Computed values

Calculations on CaVAsO$_{6}$ [Cm] ((001)-plane biaxial strain: +1%) with LDA (remark: doubtful) yield a hole mass (harmonic mean over directions) of 7.008 m_e.
With r2SCAN+D3(BJ)-ATM, we obtain for ordered Ge$_{0.5}$Si$_{2.5}$N$_{4}$ [I$\bar{4}$] ((100)-plane biaxial strain: +3%) (remark: doubtful) a hole mass (harmonic mean over directions) of 1.371 m_e.
Calculations on BaHgO$_{2}$ [R$\bar{3}$m] (+2.4% [1$\bar{1}$00] uniaxial strain, lateral dimensions fixed) with PBE (remark: doubtful) yield a hole mass (harmonic mean over directions) of 1.364 m_e.
With PBE, we obtain for ZrSi2N4 [Pm] (-3.6% uniaxial strain along [010]) (remark: doubtful) a hole mass (harmonic mean over directions) of 1.315 m_e.
With PBEsol+D3(BJ), we obtain for NaInTe$_{2}$ [I4/mcm] a hole mass (harmonic mean over directions) of 0.484 m_e.
With LDA, we obtain for ordered In$_{0.5}$Al$_{1.5}$O$_{3}$ [Cm] (in the GaAl$_{3}$O$_{6}$ lattice) (remark: doubtful) a hole mass (harmonic mean over directions) of 0.978 m_e.
Calculations on MgSnNb$_{2}$O$_{8}$ [Amm2] with PBE yield a hole mass (harmonic mean over directions) of 1.556 m_e.
Calculations on γ-copper monobromide [F$\bar{4}$3m] with PBE yield a hole mass (harmonic mean over directions) of 0.424 m_e. Measurements on it find a hole mass of 1.4 m_e.
With PBEsol, we obtain for Sr2ZnWO6 [P21/c] (-1.5% uniaxial strain along [010]) (remark: doubtful) a hole mass (harmonic mean over directions) of 0.810 m_e.
Calculations on CeOS [F$\bar{4}$3m] with PBEsol yield a hole mass (harmonic mean over directions) of 1.231 m_e.
Calculations on PbSrZr$_{2}$O$_{6}$ [I$\bar{4}$2m] with r²SCAN (remark: doubtful) yield a hole mass (harmonic mean over directions) of 1.784 m_e.
With rev-vdW-DF2, we obtain for PbGe4SiN8 [C2/m] a hole mass (harmonic mean over directions) of 0.843 m_e.
With r²SCAN, we obtain for cubic SrSnO3 [Pm-3m] (at 2.5 GPa) (remark: doubtful) a hole mass (harmonic mean over directions) of 1.018 m_e.
Calculations on K$_{3}$NaCr$_{2}$O$_{8}$ [P$\bar{3}$m1] ((10$\bar{1}$0)-plane biaxial strain: +1%) with PBEsol (remark: doubtful) yield a hole mass (harmonic mean over directions) of 4.458 m_e.
Calculations on MgCdZn2O4 [P3m1] (P3m1 order with 30% unlike pairs) with PBEsol yield a hole mass (harmonic mean over directions) of 0.663 m_e and an energy relative to the P3m1 order with 40% unlike pairs of 1.636 meV/atom.
With PBEsol, we obtain for Rb$_{3}$BrI$_{2}$ [P4/mmm] a hole mass (harmonic mean over directions) of 0.899 m_e, a shear modulus (Hill average) of 7.81 GPa, a Young's modulus (Hill average) of 19.89 GPa, an elastic constant C11 of 32.46 GPa and an elastic constant C12 of 5.49 GPa.
Calculations on Ba3HfTi2O9 [P4/mmm] (at 15 GPa) with PBEsol (remark: doubtful) yield a hole mass (harmonic mean over directions) of 1.121 m_e.
With r2SCAN+rVV10, we obtain for thorium titanate (ThTi$_{2}$O$_{6}$) [C2/c] (uniaxial strain ∥ [010]: -1%) a hole mass (harmonic mean over directions) of 2.402 m_e.
With PBE, we obtain for CdPbTe$_{2}$ [P$\bar{4}$m2] (in the CdHgTe$_{2}$ lattice) a hole mass (harmonic mean over directions) of 0.408 m_e.
Calculations on tetragonal barium metatitanate (uniaxial strain ∥ [001]: -4.5%) with PBE (remark: doubtful) yield a hole mass (harmonic mean over directions) of 1.157 m_e.
With r²SCAN, we obtain for 10H-zinc monosulfide (uniaxial strain ∥ [11$\bar{2}$0]: -1.5%) a hole mass (harmonic mean over directions) of 0.486 m_e. When unstrained ZnS (phase not stated) is measured, the hole mass is 0.59 m_e.
With rev-vdW-DF2, we obtain for In$_{2}$VPO$_{8}$ [Amm2] (+3.6% equibiaxial strain in (001), other strain components zero) (remark: doubtful) a hole mass (harmonic mean over directions) of 2.621 m_e.
With PBEsol+D3(BJ), we obtain for cubic perovskite lanthanum aluminium oxide ((001)-plane biaxial strain: +1.6%) (remark: doubtful) a hole mass (harmonic mean over directions) of 0.879 m_e.
Calculations on HfZrS$_{3}$Se [P3m1] (uniaxial strain ∥ [0001]: +1%) with LDA (remark: doubtful: the gap is so narrow that the bands may be inverted) yield a hole mass (harmonic mean over directions) of 0.275 m_e.